* GaB4As2P2Sb in #1: r²SCAN formation energy from the elements -0.12 eV/atom
* PtPdAgSb in #216: AM05 formation energy from the elements -0.24 eV/atom
* LaAlSe2 in #4: rMS-RPBEl formation energy from the elements -1.30 eV/atom
* CsKZn2P2 in P-3m1: GGA-PBEsol formation energy from the elements -0.43 eV/atom